At the HISS level, near-interfacial V_O defect with one N atom added, a-Al2O3 on a-InGaZnO4 (in the amorphous InGaZnO4, 2.4 Å away from interface 1) (remark: one site in one model; includes a wider rearrangement of the stack; its depth differs with its charge; the same calculation in HSE06 missed its lab check) shows a +3/+1 trap level above the valence band edge of amorphous InGaZnO4 of 2.34 eV.
At the TASK level, oxygen vacancy (V_O) close to the interface between amorphous SiO2 and amorphous InGaZnO4 (model 2) (2.1 Å deep in the a-InGaZnO4 layer measured from interface 2, bonded to 1 Ga, 2 In and 1 Zn) (remark: one site in one model; a metastable level in HSE06; the glass itself may hold the carrier; a charge may be bound only by the small cell; the same calculation in HSE06 missed its lab check) shows a +1/0 trap level above the valence band edge of amorphous InGaZnO4 of 1.66 eV.